First-principles data

formula; space group; system; functional; result; lab value
BaLaTe2 (barium lanthanum telluride); R-3m; -; SevenNet-0 (machine-learned potential); formation enthalpy -1.76 eV atom⁻¹; -
BaCuSnGe2 (barium copper tin germanide); I4mm; -; DFT-LDA; N(E) within ~0.2 eV of E_F 0.288 states/eV per atom; -
ordered Sc0.25In0.25Al0.5N; R3m; +0.5% isotropic strain within the (0001) plane; vdW-DF-cx; calculated bandgap energy 1.50 eV; -
NiAu intermetallic; P4/nmm; under 2 GPa; DFT (PBEsol); lowest q = 0 optical phonon frequency ν_opt (minus sign if imaginary) 80.22 cm⁻¹; -
InCu2BTe2Se2; P1; -; DFT (PBEsol); CBM effective mass 0.08 mₑ; -
zinc-blende CdSe; -; -1.5% [111] uniaxial strain; GLLB-SC; calculated bandgap energy 1.32 eV; unstrained CdSe (zincblende, F-43m): band gap = 1.7 eV (300 K)
CaPdGaGe (calcium palladium gallium germanide); R3m; -; DFT (PBEsol); electron-phonon resistivity at 300 K 31.5 μΩ cm; -
Al2GaP2As; P3m1; -; GFN1-xTB (tight binding); volume 21.9 A^3/atom; -